Simulation summary

1. Mg2SnSiN4 (I-4), Ga replacing Mg (GaMg) (site 1 of 2), 1 in 8: DFT (PBEsol) ΔE_sub 2.03 eV
2. θ-CuGa2, Pt replacing Cu (PtCu), 1 in 8: r2SCAN meta-GGA (remark: doubtful: it includes the strain energy of another functional's geometry) ΔE_sub -1.38 eV
3. Cu2GaAlO4 (P-3m1), Sn replacing Ga (SnGa), 1 in 4: revPBE (remark: doubtful: it includes the strain energy of another functional's geometry) ΔE_sub 2.91 eV
4. MgZnSiO4 (Imma), In replacing Si (InSi), 1 in 8: r²SCAN+rVV10 (remark: doubtful: it includes the strain energy of another functional's geometry) ΔE_sub 4.51 eV